Computed values

monoclinic NiMnLa2O6(010) slab, 10.8 Å thick film by DFT-HSE06 => ionisation energy 6.4 eV
AlGaInN3 [P6_3mc], neutral nitrogen vacancy (next to 1 Ga and 3 In), 48-atom simulation cell by HSE12 => calculated widest gap in the density of states around E_F 2.019 eV, calculated energy gap between occupied and unoccupied states 0.000 eV, net μ_spin per cell 1 Bohr magnetons, highest spin magnetic moment among all atomic sites 0.044 Bohr magnetons
Ga5PSb4 [I-4], silicon on the gallium site (next to 4 Sb), 1-in-20 replacement by PET-OMat-S (machine-learned potential) => ΔE_sub 0.9 eV
Ba3SrBi2S [Immm] by PET-OMat-S (machine-learned potential) => bulk modulus K 28 GPa
V2Nb3C2N3 [P3m1], neutral nitrogen vacancy (next to 6 Nb), supercell size: 40 atoms, reference: pure elements by MACE-MPA-0 (machine-learned potential) => formation energy 2.6 eV
Pb3Sn2SeTe4 [I4/mmm], (001) surface, 15.8 Å film by DFT-HSE06 => ionisation energy 4.1 eV
Mg2Ir3Zn6 [C2/m], neutral Ir vacancy (next to 1 Ir, 3 Mg and 8 Zn), 33-atom cell by r2SCAN+SOC => mean density of states in a window of roughly ±0.4 eV centred on E_F 0.362 states/eV per atom
Au5KCs4 [P4/mmm] by DFT-r2SCAN => ΔE_f -0.4 eV per atom